Simulation summary

diffusion of the Al self-interstitial along the coincidence interface of RuAl(110) with O-terminated α-quartz SiO2(0001), matched at 10:6 surface cells, rotated by 0°, SiO2 strained by 1.1% and -1% by PBEsol (remark: the same calculation in r2SCAN missed its lab check; an idealized interface; not relaxed in its magnetic state; the defect's lowest form includes an antisite, and might come apart; the interface was relaxed in a higher electronic state) → segregation energy from the same defect in bulk RuAl (negative if bound) -5.71 eV
diffusion of the interstitial B along the Σ5 (310)[001] symmetric tilt grain boundary in CsCl-type RuAl by r2SCAN (remark: not checked against measurements) → segregation energy from the same defect in bulk RuAl (negative if bound) -1.35 eV
diffusion of the interstitial B along the coincidence interface of RuAl(110) with Ti-terminated TiN(111), matched at 13:21 surface cells, rotated by 11.3°, TiN strained by 1.7% and -1.2% by r2SCAN (remark: this method missed its lab check; an idealized interface) → segregation energy from the same defect in bulk RuAl (negative if bound) -1.05 eV